pristine cubic TaN(100), distorted, MoO2Cl2 adsorbed on a full inhibitor layer of pyridine (bound by pyridine → C5H4N* + ½ H2; 5.2 per nm²), less one molecule per cell,, slab cell with a surface area of 1.54 nm²; rev-vdW-DF2//r2SCAN+rVV10 (remark: not checked against measurements; its electronic state is in doubt; the ideal slab's distortion is peculiar to this cell); ΔE_ads for the molecularly adsorbed state (negative = stable): -3.04 eV
amorphous Si3N4 surface with 4.3 NH2 nm⁻² and 4.3 NH nm⁻², reaction N-H* + Hf(NMe2)4 → N-Hf(NMe2)3* + HNMe2 (Hf(NMe2)4 = tetrakis(dimethylamido)hafnium) at a full inhibitor layer of (3-aminopropyl)triethoxysilane (bound by APTES → SiC9H22NO3* + H*; 1.7 per nm²), less one molecule per cell,, slab cell with a surface area of 1.16 nm²; rev-vdW-DF2//r2SCAN+rVV10 (remark: not checked against measurements; its edge-sharing tetrahedra may be unusually reactive; one patch of a glass that a learned potential made; the slab has a lower form); transition-state energy relative to the separated reactants: -0.46 eV; energy barrier with respect to the adsorbed state: 0.27 eV; ΔE_TS, inhibited minus uninhibited surface, each at its best site: 0.18 eV; reaction energy from the separated reactants to the adsorbed products: -0.61 eV; reaction energy between isolated reactants and isolated products: -0.88 eV